Computed values

With DFT-PBEsol, we obtain for Ga2In2As3Sb [#156] a mean density of states in a window of roughly ±0.2 eV centred on EF of 0.033 states/eV per atom, a Voigt–Reuss–Hill shear modulus of 29.28 GPa, a Hill-averaged Young's modulus of 74.92 GPa, an elastic stiffness constant C11 of 97.60 GPa, an elastic stiffness constant C12 of 40.50 GPa and an elastic stiffness constant C13 of 28.55 GPa.
With DFT-HSE06, we obtain for Y2Ru3Au [R-3m] a calculated bandgap of 0.00 eV.
With DFT-PBEsol, we obtain for NaLiLuSbS4 [#10] a directional harmonic mean hole mass ⟨1/mh*⟩⁻¹ of 0.337 m_e.
Calculations on Cu2Bi2O7 [C2/m] with WC yield a mean density of states in a window of roughly ±0.4 eV centred on EF of 0.438 states/eV per atom.
Calculations on Ag4CuNiSn2 [Pm] with PET-OMat-S (machine-learned potential) yield a bulk modulus B of 80 GPa.
With optB88-vdW, we obtain for Pt2Se3 [#166] (under biaxial strain of -3% in the (0001) plane) a calculated bandgap of 0.00 eV.
With DFT-PBEsol, we obtain for Fe2PtAl3 [#123] (-2% uniaxial strain parallel to [100]) a mean atomic volume of 12.2 Å^3/atom.
With DFT (LDA), we obtain for NpPSe [#129] a mean atomic volume of 19.2 Å^3/atom.